Calculated properties

Task: estimate the DFT-PBEsol result for the band of the bend of OH bonded to Zr (mixed with the torsion of OH bonded to Si; one mode per cell) at the reacting site after the step Zr-O-H* + HfCl4 → Zr-O-HfCl3* + HCl (earlier: ZrCl4 binds at O-H and loses Cl as HCl, then H2O replaces the grafted group's Cl with OH, releasing HCl (three times)) on alpha-cristobalite SiO2 (101) surface carrying 4.9 × 10¹⁴ single silanols/cm² (1.6 nm² supercell) (remark: not checked against measurements; the product may have lower forms).
Answer: IR band intensity per simulation cell (electric field along the surface normal) 7.3 km/mol